DFT results

Compound, Space group, Case, Theory, Remark, Result
InZn2, I4/mmm, -, optB86b-vdW, -, "near-Fermi-level density of states (DOS, window half-width ≈ 0.2 eV) 0.291 states/eV per atom"
NiTe, R-3m, +2% uniaxial strain along [1-100], DFT-LDA, -, "near-Fermi-level density of states (DOS, window half-width ≈ 0.2 eV) 0.679 states/eV per atom; mean magnitude of the group velocity on the Fermi surface 5.055 10⁵ m/s; total energy per atom referenced to zero strain 1.652 meV per atom; uniaxial stress σ (positive in tension) 1.298 GPa"
V5Ag, Cmmm, -, optB88-vdW, -, "near-Fermi-level density of states (DOS, window half-width ≈ 0.2 eV) 0.959 states/eV per atom"
ZrAsP, P4/nmm, -, r2SCAN meta-GGA, -, "near-Fermi-level density of states (DOS, window half-width ≈ 0.2 eV) 0.343 states/eV per atom; unscreened plasma energy averaged over polarisation directions 4.993 eV; unscreened plasma energy in the basal plane 5.941 eV; ħω_p,c 2.048 eV; direction-averaged ρλ 14.78 10⁻¹⁶ Ω m²; ρλ perpendicular to the c-axis 10.54 10⁻¹⁶ Ω m²"
PtZnAg2, P4mm, -, PBEsol+SOC, -, "near-Fermi-level density of states (DOS, window half-width ≈ 0.2 eV) 0.268 states/eV per atom; mean magnitude of the group velocity on the Fermi surface 9.850 10⁵ m/s"
ordered Ge0.8Sn0.2, R3m, -, MN15-L, "doubtful: the run may have ended in a false, metastable or unconverged electronic or spin state", "near-Fermi-level density of states (DOS, window half-width ≈ 0.2 eV) 0.275 states/eV per atom"
BaLiMg2, P4/mmm, -, HSE06 hybrid DFT, -, "near-Fermi-level density of states (DOS, window half-width ≈ 0.2 eV) 0.932 states/eV per atom; mean magnitude of the group velocity on the Fermi surface 4.015 10⁵ m/s; C11 33.17 GPa; C12 1.02 GPa; C13 10.08 GPa; C33 13.55 GPa"
SrIrSi, P4/nmm, -, HSE06 hybrid DFT, -, "near-Fermi-level density of states (DOS, window half-width ≈ 0.2 eV) 0.395 states/eV per atom; arithmetic mean of the Voigt and Reuss shear moduli 37.30 GPa; E_VRH 86.83 GPa; C11 178.4 GPa; C12 52.05 GPa; C13 16.92 GPa"
WV, Fd-3m, -, DFT-LDA, -, "near-Fermi-level density of states (DOS, window half-width ≈ 0.2 eV) 0.822 states/eV per atom"
Zn4SnSb, P4/mmm, -, DFT-LDA, doubtful, "near-Fermi-level density of states (DOS, window half-width ≈ 0.2 eV) 0.273 states/eV per atom"
SrAlZn2Si2, P-3m1, -, BEEF-vdW, -, "near-Fermi-level density of states (DOS, window half-width ≈ 0.2 eV) 0.307 states/eV per atom"
MgCdZn, Imma, -, mBEEF, -, "near-Fermi-level density of states (DOS, window half-width ≈ 0.2 eV) 0.261 states/eV per atom"
Hf2TiNbN4, P3m1, -, HSE06 hybrid DFT, -, "near-Fermi-level density of states (DOS, window half-width ≈ 0.2 eV) 0.309 states/eV per atom"
ScPtAu, I4mm, -, rev-vdW-DF2, -, "near-Fermi-level density of states (DOS, window half-width ≈ 0.2 eV) 0.503 states/eV per atom; mean magnitude of the group velocity on the Fermi surface 4.746 10⁵ m/s"
TaSi2, Cmcm, -, HSE06 hybrid DFT, -, "near-Fermi-level density of states (DOS, window half-width ≈ 0.2 eV) 0.329 states/eV per atom"
NiSi2, Pnnm, on the lattice of PtSi2, r2SCAN+rVV10, -, "near-Fermi-level density of states (DOS, window half-width ≈ 0.2 eV) 0.378 states/eV per atom"